Co3Pd (P63/mmc), (10-10) surface, 8.9 Å film
functional: DFT (r2SCAN)
density of states within about 0.2 eV of the Fermi level: 0.602 states/eV per atom
spin polarisation near the Fermi level: -62.20 %
largest spin moment on one atom: 2.135 μB

Fe6GaGe (Fm-3m, cubic)
functional: PET-OMat-S (machine-learned potential)
energy of formation: -0.1 eV per atom